DFT results

Y5Si2Sb2 (space group Cmce); r²SCAN+rVV10; mean imaginary dielectric constant ε₂ due to interband transitions at wavelengths of 800 to 2500 nm 16